Compound, Case, Method, Remark, Result
reaction cyclo[C(CH(CH3)2)CHCH2C(CH3)CHCH]* → cymene* + H* on Ru(10-11), cymene: p-cymene, rev-vdW-DF2, the saddle is mainly another motion than the bond's breaking, C-H bond length in the transition state (breaking bond) 1.12 Å; TS imaginary mode frequency with a frozen slab (absolute value) 152 1/cm; net charge on the adsorbate at the saddle point (Bader partitioning) -0.36 e; E_ZPE(TS) − E_ZPE(IS) -0.01 eV
dissociation of adsorbed CCCHCHCCHO into adsorbed CCCHCHCCO and H on Mo(111), -, rev-vdW-DF2, -, C-H bond length in the transition state (breaking bond) 1.48 Å; TS imaginary mode frequency with a frozen slab (absolute value) 741 1/cm; net charge on the adsorbate at the saddle point (Bader partitioning) -3.17 e; E_ZPE(TS) − E_ZPE(IS) -0.15 eV
*CH3CH2CH2 → *CH3CHCH2 + *H on the Al/Sc-terminated Al3Sc(111) facet, -, rev-vdW-DF2, -, C-H bond length in the transition state (breaking bond) 1.52 Å; TS imaginary mode frequency with a frozen slab (absolute value) 797 1/cm; net charge on the adsorbate at the saddle point (Bader partitioning) -0.69 e; E_ZPE(TS) − E_ZPE(IS) -0.16 eV
dissociation of adsorbed CH2CH into adsorbed CH2C and H on Co(0001), -, rev-vdW-DF2, -, C-H bond length in the transition state (breaking bond) 1.60 Å; TS imaginary mode frequency with a frozen slab (absolute value) 723 1/cm; net charge on the adsorbate at the saddle point (Bader partitioning) -0.54 e; E_ZPE(TS) − E_ZPE(IS) -0.10 eV
reaction Ni(Cp)* → Ni(cyclo[CCHCHCHCH])* + H* on Al/Ni-terminated NiAl(110), -, rev-vdW-DF2, -, C-H bond length in the transition state (breaking bond) 1.77 Å; TS imaginary mode frequency with a frozen slab (absolute value) 574 1/cm; net charge on the adsorbate at the saddle point (Bader partitioning) -1.23 e; E_ZPE(TS) − E_ZPE(IS) -0.18 eV
*CH3C(CH2)NC → *CH3C(CH)NC + *H on the Ni/Si-terminated NiSi(111) facet, -, rev-vdW-DF2, "the barrier may be far too high, as the path may not begin at the reactant's lowest pose", C-H bond length in the transition state (breaking bond) 1.72 Å; TS imaginary mode frequency with a frozen slab (absolute value) 949 1/cm; net charge on the adsorbate at the saddle point (Bader partitioning) -2.51 e; E_ZPE(TS) − E_ZPE(IS) -0.15 eV
CH3C(C)NCHC* + O* → CH2C(C)NCHC* + OH* step on the (111) surface of Ni, -, rev-vdW-DF2, -, "C-H bond length in the transition state (breaking bond) 1.47 Å; H–O distance in the transition state, forming bond 1.18 Å; TS imaginary mode frequency with a frozen slab (absolute value) 1350 1/cm; net charge on the adsorbate at the saddle point (Bader partitioning) -1.44 e; E_ZPE(TS) − E_ZPE(IS) -0.14 eV"
dissociation of adsorbed Ir(CH2CHCH2) into adsorbed Ir(CH2CHCH) and H on Ir(211), -, rev-vdW-DF2, -, C-H bond length in the transition state (breaking bond) 1.59 Å; TS imaginary mode frequency with a frozen slab (absolute value) 808 1/cm; net charge on the adsorbate at the saddle point (Bader partitioning) -0.11 e; E_ZPE(TS) − E_ZPE(IS) -0.16 eV